Computed values

rutile germania, Cl substitutional on O (Cl_{O}), q = +1, n_def = 1 × 10²⁰ cm⁻³, no scattering by free carriers
functional: HSE06 (partly with r2SCAN force constants) + T-matrix and Boltzmann transport
remark: the same calculation in r2SCAN missed its lab check on dopants that give free carriers; the defect's scattering is probably a little low; rough, as an atom is too loosely held to be harmonic
lattice thermal conductivity perpendicular to the c axis at room temperature: 34.6 W/(m K)
lattice contribution to the thermal conductivity in the c direction at room temperature: 57.6 W/(m K)

corundum-type gallium(III) oxide, C substitutional on Ga (C_{Ga}), orientationally averaged, 1×10²⁰ cm⁻³ defects in the +1 charge state, C displaced from the lattice site on relaxation, without phonon–carrier scattering
functional: PBEsol (partly with r2SCAN force constants) + T-matrix and Boltzmann transport
remark: the same calculation in r2SCAN missed its lab check on dopants that give free carriers
phonon thermal conductivity at room temperature with the defect's mass mismatch but unchanged force constants: 14.8 W/(m K)

baddeleyite (zirconium dioxide), Al substitutional on Zr (Al_{Zr}), -1 charge state, 1 × 10²⁰ defects per cm³, excluding scattering by free carriers, isotropic average
functional: r2SCAN + T-matrix and Boltzmann transport
remark: this method missed its lab check on dopants that give free carriers; the defect's scattering is probably a little low; the host's anharmonic force constants fit less well than usual
lattice contribution to thermal conductivity at room temperature including boundary scattering with L_b = 20 nm: 4.68 W/(m K)
lattice contribution to thermal conductivity at room temperature including boundary scattering with L_b = 100 nm: 6.72 W/(m K)
lattice contribution to thermal conductivity at room temperature including boundary scattering with L_b = 1000 nm: 8.74 W/(m K)

4H-silicon carbide, Ag substitutional on C (Ag_{C}), 4H phase, 1×10²⁰ cm⁻³ defects on C h sites, charge state +3, without free-carrier scattering
functional: r2SCAN + T-matrix and Boltzmann transport
remark: this method missed its lab check on dopants that give free carriers; the defect's scattering is probably a little low
lattice thermal conductivity perpendicular to the c axis at room temperature: 153 W/(m K)
lattice contribution to the thermal conductivity in the c direction at room temperature: 138 W/(m K)